Simulation summary

Within RPBE, S at the (11-23)[1-100] symmetric tilt grain boundary of hcp Ru (one solute per 0.83 nm² of boundary area) (remark: the same calculation in r2SCAN missed its lab check) is found to have a solute binding energy at the most stable site relative to a substitutional site in bulk Ru, negative if bound of -1.96 eV.

Within r2SCAN, copper at the coincidence-lattice interface of ruthenium (0001) with the titanium-terminated (111) face of TiN (substituting on the most open Ru site, one solute atom per 1.01 nm², matched at 16:13 surface cells, rotated by 13.9°, TiN strained by 0.3% and 0.3%) (remark: not checked against measurements; an idealized interface, with no sites tried inside the TiN) is found to have a segregation energy relative to a substitutional site in bulk Ru (negative = favorable segregation) of -0.45 eV.